Relaxed structures from a DFT study of the Se vacancy at the Se core of the 30° Shockley partial in ZnSe (F-43m)

They can include metastable forms and reference structures, such as a clean host or a free molecule. Learned potentials proposed many of the starting structures, and made any amorphous part.

The defect in the dipole's cell (Se287Zn288, charge +1), relaxed in r2SCAN:
575
Lattice="21.4935 -19.6491 0.9503 20.2659 19.6491 -1.1305 0 0 16.0278" pbc="T T T"
Zn 27.231 10.243 -0.511
Se 27.22 12.682 -0.464
Se 15.669 6.093 -0.391
Se 22.657 6.129 -0.351
Zn 17.993 6.915 -0.352
Zn 24.952 6.97 -0.41
Se 17.98 9.37 -0.38
Se 24.931 9.412 -0.423
Zn 13.33 10.176 -0.445
Zn 20.295 10.201 -0.374
Se 13.359 12.647 -0.438
Zn 15.687 13.456 -0.363
Zn 22.623 13.492 -0.375
Zn 22.724 3.684 -0.273
Se 20.312 12.655 -0.349
Se 22.667 15.943 -0.303
Zn 18.074 16.754 -0.263
Se 25.246 -0.423 -0.076
Zn 20.62 0.406 -0.092
Zn 27.495 0.462 -0.096
Zn 18.492 -2.873 0.082
Zn 25.434 -2.881 0.115
Se 16.199 -3.723 0.154
Se 30.208 -3.63 0.228
Zn 30.19 -6.13 0.318
Se 13.924 -6.981 0.355
Zn 11.593 -3.51 0.403
Zn 9.261 -6.195 0.573
Zn 32.56 -2.918 0.574
Se 9.248 -3.734 0.668
Se 37.236 -3.729 0.663
Zn 4.71 -2.858 0.779
Se 39.696 -0.433 0.811
Se 4.824 -0.408 0.88
Se 32.773 -0.423 0.858
Zn 37.414 0.408 0.86
Zn 2.542 0.431 0.954
Zn 8.98 0.484 1.058
Se 37.581 2.858 1.063
Zn 5.102 3.682 1.188
Zn 33.08 3.79 1.206
Se 9.809 2.759 1.284
Se 33.062 6.209 1.279
Zn 30.744 0.667 1.402
Zn 7.504 6.908 1.374
Se 30.752 3.035 1.453
Se 12.155 6.017 1.514
Zn 28.407 7.024 1.465
Se 28.402 9.453 1.481
Zn 12.206 3.532 1.607
Se 26.125 6.159 1.59
Zn 14.473 6.877 1.607
Se 14.489 9.345 1.565
Se 21.458 9.387 1.627
Zn 16.809 10.175 1.621
Zn 23.764 10.219 1.588
Se 16.838 12.638 1.64
Se 23.765 12.664 1.62
Zn 26.069 13.493 1.561
Se 16.933 2.831 1.703
Se 23.894 2.857 1.739
Zn 19.245 3.661 1.733
Zn 26.16 3.722 1.661
Se 19.174 6.11 1.658
Zn 21.482 6.938 1.651
Zn 19.158 13.47 1.66
Se 19.212 15.928 1.732
Zn 21.531 16.775 1.713
Se 21.785 -0.422 1.925
Se 28.708 -0.41 1.932
Zn 17.158 0.386 1.914
Zn 24.069 0.413 1.91
Se 14.847 -0.459 1.965
Se 24.248 -16.768 2.104
Zn 19.635 -15.95 2.136
Se 19.64 -3.689 2.098
Se 26.641 -3.674 2.139
Zn 15.037 -2.92 2.134
Zn 21.944 -2.873 2.08
Se 19.698 -13.498 2.211
Se 26.654 -13.507 2.208
Zn 22.018 -12.673 2.185
Se 22.04 -10.217 2.208
Zn 24.36 -9.405 2.218
Se 17.392 -6.96 2.243
Se 24.355 -6.944 2.184
Zn 19.701 -6.142 2.18
Zn 26.676 -6.146 2.228
Zn 28.966 -2.896 2.189
Zn 15.12 -12.655 2.3
Se 29.016 -10.262 2.299
Se 15.104 -10.219 2.342
Zn 17.418 -9.407 2.258
Se 31.356 -6.962 2.34
Zn 31.337 -9.446 2.389
Zn 12.78 -6.237 2.402
Se 12.774 -3.792 2.421
Zn 10.453 -9.406 2.499
Zn 33.692 -6.187 2.51
Se 10.446 -6.97 2.556
Se 33.739 -3.708 2.579
Zn 36.09 -2.909 2.67
Zn 8.098 -2.837 2.718
Se 5.816 -3.72 2.764
Zn 40.858 0.414 2.822
Se 36.239 -0.442 2.85
Zn 5.936 0.383 2.935
Zn 33.992 0.455 2.883
Se 8.162 -0.463 3.022
Se 1.387 -0.415 2.951
Zn 36.473 3.708 3.079
Se 6.252 2.844 3.187
Se 34.149 2.885 3.188
Zn 8.648 3.517 3.346
Zn 31.905 7.017 3.302
Se 8.668 6.026 3.371
Zn 29.554 3.823 3.473
Se 29.585 6.235 3.455
Zn 10.983 6.874 3.5
Se 11.004 9.356 3.452
Zn 27.232 10.251 3.499
Se 27.233 12.685 3.543
Se 13.436 2.79 3.628
Se 15.683 6.096 3.616
Zn 24.952 6.971 3.598
Se 17.984 9.376 3.627
Se 24.933 9.412 3.584
Zn 13.327 10.173 3.56
Zn 20.298 10.203 3.633
Se 13.357 12.645 3.567
Zn 15.685 13.455 3.644
Zn 22.621 13.492 3.634
Se 27.331 2.89 3.669
Zn 15.741 3.641 3.696
Zn 22.722 3.684 3.734
Se 22.658 6.13 3.656
Zn 17.998 6.921 3.656
Se 20.31 12.656 3.659
Se 22.659 15.942 3.707
Zn 18.074 16.755 3.744
Se 11.42 -0.533 3.792
Se 20.429 2.851 3.75
Se 18.32 -0.425 3.925
Se 25.246 -0.423 3.931
Zn 20.611 0.407 3.91
Zn 27.495 0.462 3.911
Zn 13.615 0.334 3.994
Se 20.766 -16.781 4.13
Zn 23.093 -15.945 4.109
Se 23.123 -3.683 4.096
Zn 18.467 -2.874 4.093
Zn 25.434 -2.88 4.122
Se 23.167 -13.49 4.183
Zn 18.561 -12.673 4.224
Zn 25.495 -12.678 4.205
Se 25.526 -10.215 4.223
Zn 20.883 -9.404 4.213
Se 20.865 -6.95 4.187
Se 27.865 -6.941 4.243
Zn 16.231 -6.143 4.249
Zn 23.179 -6.141 4.18
Se 16.17 -3.694 4.168
Se 30.208 -3.63 4.235
Se 16.244 -13.498 4.292
Se 18.568 -10.224 4.255
Zn 27.855 -9.417 4.284
Zn 30.191 -6.129 4.323
Zn 13.949 -9.431 4.366
Se 13.938 -6.997 4.391
Zn 11.537 -2.836 4.404
Se 11.623 -10.203 4.485
Zn 9.277 -6.148 4.582
Zn 32.56 -2.918 4.58
Se 9.262 -3.725 4.665
Se 37.235 -3.729 4.67
Zn 4.703 -2.862 4.79
Se 39.697 -0.432 4.818
Se 4.777 -0.411 4.932
Se 32.775 -0.423 4.866
Zn 37.415 0.408 4.867
Zn 2.51 0.435 4.981
Se 37.58 2.857 5.07
Zn 5.089 3.698 5.175
Zn 33.08 3.79 5.214
Se 33.063 6.209 5.287
Zn 7.502 6.921 5.34
Zn 30.746 0.667 5.41
Se 9.892 2.765 5.39
Se 30.752 3.035 5.461
Se 12.182 6.089 5.523
Zn 28.408 7.027 5.472
Se 28.404 9.455 5.488
Zn 12.195 3.622 5.575
Se 26.127 6.16 5.597
Zn 14.502 6.907 5.608
Se 14.501 9.371 5.572
Se 21.466 9.396 5.635
Zn 16.82 10.189 5.627
Zn 23.772 10.231 5.594
Se 16.843 12.649 5.648
Se 23.778 12.677 5.626
Zn 26.084 13.514 5.558
Zn 10.245 0.286 5.712
Se 16.952 2.849 5.716
Se 23.894 2.858 5.745
Zn 19.255 3.672 5.744
Zn 26.16 3.723 5.668
Se 19.183 6.122 5.666
Zn 21.489 6.947 5.658
Zn 19.162 13.475 5.668
Se 19.212 15.932 5.741
Zn 21.53 16.777 5.724
Se 21.782 -0.42 5.928
Se 28.709 -0.409 5.939
Zn 17.151 0.406 5.914
Zn 24.066 0.414 5.915
Se 14.878 -0.433 5.964
Se 24.237 -16.764 6.109
Zn 19.634 -15.95 6.141
Se 19.635 -3.687 6.103
Se 26.641 -3.673 6.146
Zn 21.938 -2.871 6.085
Se 19.699 -13.498 6.218
Se 26.649 -13.493 6.207
Zn 22.019 -12.672 6.191
Se 22.041 -10.217 6.215
Zn 24.361 -9.405 6.222
Se 17.392 -6.953 6.248
Se 24.356 -6.943 6.191
Zn 19.7 -6.138 6.188
Zn 26.677 -6.144 6.232
Zn 14.989 -2.872 6.169
Zn 28.967 -2.895 6.195
Zn 15.123 -12.658 6.311
Se 29.016 -10.252 6.292
Zn 17.419 -9.4 6.264
Se 31.358 -6.959 6.345
Se 12.719 -3.731 6.342
Se 15.109 -10.224 6.358
Zn 31.34 -9.443 6.389
Zn 12.75 -6.159 6.382
Zn 10.455 -9.396 6.504
Zn 33.694 -6.185 6.516
Se 10.443 -6.965 6.559
Se 33.741 -3.706 6.586
Zn 36.092 -2.908 6.678
Zn 8.144 -2.845 6.699
Se 5.84 -3.695 6.77
Zn 40.847 0.417 6.838
Se 8.211 -0.419 6.925
Se 36.243 -0.44 6.859
Zn 5.972 0.465 6.901
Zn 33.995 0.456 6.891
Se 1.372 -0.414 6.977
Zn 36.475 3.708 7.088
Se 6.262 2.9 7.178
Se 34.151 2.886 7.196
Zn 8.65 3.646 7.307
Zn 31.907 7.02 7.308
Se 8.66 6.116 7.363
Zn 29.554 3.825 7.48
Se 29.586 6.237 7.462
Zn 10.993 6.906 7.506
Se 11.009 9.383 7.462
Zn 27.237 10.26 7.503
Se 27.238 12.696 7.547
Se 13.446 2.835 7.61
Se 15.693 6.116 7.624
Zn 24.956 6.977 7.604
Se 17.991 9.386 7.634
Se 24.938 9.419 7.59
Zn 13.334 10.185 7.568
Zn 20.305 10.212 7.64
Se 13.362 12.655 7.576
Zn 22.631 13.501 7.638
Se 27.332 2.891 7.676
Zn 15.754 3.663 7.699
Zn 22.728 3.688 7.742
Se 22.663 6.135 7.663
Zn 18.008 6.932 7.663
Se 20.319 12.665 7.665
Zn 15.69 13.461 7.652
Se 22.673 15.952 7.713
Se 20.438 2.855 7.759
Zn 18.078 16.757 7.755
Se 11.462 -0.459 7.891
Se 18.328 -0.42 7.926
Se 25.246 -0.422 7.936
Zn 20.615 0.409 7.918
Zn 27.495 0.463 7.917
Zn 13.702 0.403 7.957
Se 20.763 -16.779 8.137
Zn 23.088 -15.941 8.114
Se 23.122 -3.683 8.101
Zn 18.458 -2.867 8.096
Zn 25.433 -2.879 8.128
Se 23.168 -13.487 8.19
Zn 18.563 -12.672 8.231
Zn 25.495 -12.672 8.209
Se 25.527 -10.21 8.229
Zn 20.885 -9.405 8.221
Se 20.867 -6.951 8.193
Se 27.866 -6.938 8.247
Zn 23.18 -6.141 8.187
Se 16.165 -3.693 8.169
Se 30.209 -3.628 8.241
Se 16.246 -13.498 8.303
Se 18.57 -10.222 8.261
Zn 27.857 -9.413 8.283
Zn 16.221 -6.137 8.25
Zn 30.192 -6.127 8.329
Zn 11.553 -2.85 8.341
Zn 13.943 -9.405 8.365
Se 13.922 -6.969 8.369
Se 11.624 -10.2 8.489
Zn 9.284 -6.142 8.58
Zn 32.561 -2.917 8.587
Se 9.278 -3.711 8.668
Se 37.239 -3.724 8.679
Zn 4.718 -2.844 8.786
Se 39.7 -0.431 8.836
Se 4.823 -0.389 8.908
Se 32.773 -0.421 8.872
Zn 37.417 0.408 8.879
Zn 2.541 0.435 8.981
Zn 9.451 0.355 9.017
Se 37.583 2.857 9.079
Zn 5.083 3.708 9.173
Zn 33.081 3.793 9.22
Se 9.803 2.81 9.331
Se 33.063 6.212 9.293
Zn 7.491 6.952 9.348
Zn 30.745 0.669 9.416
Se 30.753 3.037 9.468
Zn 12.165 3.578 9.546
Se 12.164 6.064 9.526
Zn 28.409 7.03 9.478
Se 28.405 9.458 9.494
Se 26.128 6.163 9.604
Zn 14.485 6.897 9.61
Se 14.497 9.365 9.579
Se 21.469 9.4 9.642
Zn 16.818 10.187 9.634
Zn 23.775 10.234 9.6
Se 23.782 12.681 9.632
Zn 26.087 13.519 9.56
Se 16.957 2.851 9.721
Zn 19.26 3.674 9.749
Zn 26.162 3.725 9.675
Se 19.187 6.124 9.673
Zn 21.492 6.95 9.665
Se 16.846 12.649 9.655
Zn 19.166 13.477 9.674
Se 19.223 15.935 9.749
Zn 21.543 16.781 9.731
Se 23.896 2.859 9.755
Se 21.789 -0.421 9.933
Se 28.708 -0.409 9.946
Zn 17.155 0.406 9.908
Zn 24.071 0.415 9.922
Se 14.88 -0.425 9.964
Se 24.238 -16.761 10.112
Se 19.633 -3.688 10.105
Zn 21.937 -2.872 10.091
Zn 19.636 -15.95 10.151
Se 19.702 -13.499 10.226
Se 26.648 -13.483 10.216
Zn 22.022 -12.673 10.2
Se 22.044 -10.217 10.223
Zn 24.365 -9.405 10.231
Se 17.389 -6.953 10.249
Se 24.358 -6.944 10.198
Zn 19.698 -6.139 10.192
Zn 26.679 -6.145 10.239
Se 26.642 -3.673 10.152
Zn 14.981 -2.869 10.158
Zn 28.967 -2.894 10.202
Zn 15.12 -12.648 10.316
Se 29.013 -10.228 10.302
Zn 17.417 -9.399 10.269
Se 12.709 -3.716 10.335
Se 15.103 -10.211 10.358
Zn 31.34 -9.432 10.4
Se 31.359 -6.95 10.354
Zn 12.752 -6.144 10.367
Zn 10.456 -9.395 10.506
Zn 33.695 -6.18 10.524
Se 10.447 -6.963 10.56
Se 33.741 -3.703 10.593
Zn 36.091 -2.906 10.686
Zn 8.154 -2.848 10.693
Se 5.847 -3.687 10.772
Zn 40.873 0.415 10.847
Se 36.239 -0.439 10.866
Zn 5.964 0.444 10.921
Zn 33.991 0.457 10.897
Se 1.407 -0.41 10.987
Se 8.215 -0.414 10.951
Zn 36.474 3.71 11.093
Se 6.236 2.89 11.183
Se 34.15 2.887 11.202
Zn 8.596 3.665 11.279
Zn 31.907 7.022 11.314
Se 8.649 6.128 11.364
Zn 29.554 3.826 11.487
Se 29.587 6.238 11.468
Zn 10.989 6.902 11.505
Se 11.008 9.378 11.469
Zn 27.233 10.254 11.508
Se 13.436 2.83 11.594
Se 15.688 6.111 11.627
Zn 24.954 6.975 11.612
Se 17.99 9.384 11.64
Se 24.935 9.417 11.598
Zn 13.333 10.183 11.573
Zn 20.304 10.211 11.646
Se 13.361 12.653 11.583
Se 27.233 12.691 11.552
Zn 22.633 13.5 11.644
Se 27.333 2.891 11.683
Zn 15.75 3.659 11.693
Zn 22.726 3.687 11.75
Se 22.661 6.133 11.671
Zn 18.004 6.93 11.667
Se 20.321 12.664 11.673
Zn 15.69 13.46 11.658
Se 22.683 15.952 11.722
Se 20.435 2.853 11.769
Zn 18.077 16.756 11.758
Se 18.339 -0.427 11.921
Se 25.246 -0.423 11.945
Zn 13.669 0.406 11.929
Zn 20.625 0.408 11.922
Zn 27.495 0.463 11.925
Se 11.511 -0.534 11.986
Se 20.771 -16.78 12.146
Zn 23.097 -15.945 12.125
Se 23.123 -3.684 12.106
Zn 18.461 -2.875 12.099
Zn 25.435 -2.881 12.135
Se 23.171 -13.49 12.201
Zn 18.564 -12.673 12.237
Zn 25.498 -12.675 12.224
Se 25.528 -10.213 12.241
Zn 20.886 -9.405 12.226
Se 20.866 -6.951 12.198
Zn 23.181 -6.142 12.194
Se 16.16 -3.697 12.167
Se 30.208 -3.626 12.25
Se 16.245 -13.495 12.305
Se 18.57 -10.223 12.264
Zn 27.854 -9.408 12.298
Se 27.865 -6.934 12.258
Zn 16.226 -6.144 12.253
Zn 30.192 -6.125 12.339
Zn 13.941 -9.402 12.369
Se 13.917 -6.959 12.366
Zn 11.544 -2.866 12.352
Se 11.623 -10.196 12.496
Zn 9.28 -6.168 12.578
Zn 32.56 -2.916 12.595
Se 9.28 -3.736 12.662
Se 37.238 -3.725 12.685
Zn 4.731 -2.853 12.796
Se 39.698 -0.431 12.833
Se 4.862 -0.399 12.948
Se 32.773 -0.421 12.879
Zn 9.561 0.434 12.928
Zn 37.416 0.41 12.881
Zn 2.567 0.429 13.006
Se 37.583 2.859 13.084
Zn 5.089 3.694 13.195
Zn 33.08 3.792 13.227
Se 9.788 2.855 13.305
Se 33.062 6.211 13.3
Zn 30.744 0.668 13.424
Zn 7.49 6.944 13.364
Se 30.752 3.036 13.474
Zn 12.147 3.587 13.5
Se 12.164 6.061 13.534
Zn 28.409 7.028 13.485
Se 28.405 9.457 13.5
Se 26.128 6.161 13.611
Zn 14.486 6.894 13.613
Se 14.495 9.36 13.586
Se 21.465 9.396 13.649
Zn 16.815 10.182 13.64
Zn 23.771 10.232 13.608
Se 23.782 12.68 13.64
Zn 26.088 13.516 13.567
Se 16.941 2.838 13.727
Zn 26.161 3.723 13.682
Se 19.178 6.118 13.68
Zn 21.486 6.946 13.672
Se 16.842 12.644 13.662
Zn 19.162 13.472 13.68
Zn 21.535 16.774 13.734
Se 23.896 2.857 13.761
Zn 19.25 3.669 13.757
Se 19.216 15.929 13.753
Se 14.914 -0.468 13.924
Se 21.785 -0.422 13.945
Zn 17.202 0.395 13.908
Zn 24.069 0.413 13.931
Se 28.708 -0.409 13.953
Se 24.244 -16.767 14.126
Se 19.638 -3.69 14.108
Zn 21.942 -2.873 14.095
Zn 19.638 -15.95 14.157
Se 19.701 -13.498 14.232
Se 26.65 -13.497 14.231
Zn 22.022 -12.674 14.208
Se 22.043 -10.218 14.23
Zn 24.364 -9.406 14.24
Se 24.357 -6.945 14.206
Zn 19.701 -6.142 14.198
Se 26.641 -3.674 14.161
Zn 15.047 -2.91 14.196
Zn 28.966 -2.895 14.21
Zn 15.12 -12.651 14.319
Se 29.013 -10.236 14.314
Zn 17.419 -9.406 14.273
Se 17.391 -6.96 14.251
Zn 26.678 -6.147 14.251
Se 15.104 -10.215 14.359
Zn 31.341 -9.44 14.41
Se 31.358 -6.957 14.363
Zn 12.765 -6.184 14.38
Se 12.73 -3.715 14.352
Zn 10.457 -9.401 14.517
Zn 33.694 -6.183 14.532
Se 10.445 -6.963 14.572
Se 33.74 -3.706 14.6
Zn 8.177 -2.89 14.681
Zn 36.091 -2.908 14.692
Se 5.862 -3.686 14.788
Zn 40.856 0.417 14.846
Se 8.397 -0.435 14.916
Se 36.24 -0.44 14.871
Zn 6.059 0.41 14.949
Zn 33.992 0.456 14.904
Se 1.383 -0.417 14.978
Zn 36.474 3.709 15.099
Se 6.264 2.863 15.2
Se 34.15 2.886 15.209
Zn 8.615 3.658 15.309
Zn 31.906 7.017 15.322
Se 8.654 6.113 15.382
Zn 29.554 3.824 15.494
Se 29.585 6.236 15.475
Zn 10.992 6.886 15.523
Se 11.008 9.364 15.479
Se 13.381 2.783 15.612
Se 27.331 2.89 15.69
Zn 15.735 3.65 15.704
Se 20.431 2.849 15.773
Se 18.328 -0.427 15.949
Zn 14.174 0.548 15.933
Zn 23.097 -15.945 16.136
Se 23.122 -3.683 16.114
Se 20.769 -16.78 16.153
Se 23.17 -13.49 16.208
Zn 18.562 -12.673 16.243
Zn 25.498 -12.679 16.235
Se 25.528 -10.217 16.249
Zn 20.883 -9.406 16.233
Se 20.865 -6.951 16.205
Zn 23.179 -6.141 16.201
Se 16.244 -13.496 16.311
Se 18.567 -10.223 16.273
Zn 27.857 -9.422 16.315
Se 27.866 -6.944 16.268
Zn 16.234 -6.175 16.265
Zn 13.944 -9.421 16.375
Se 11.623 -10.202 16.505
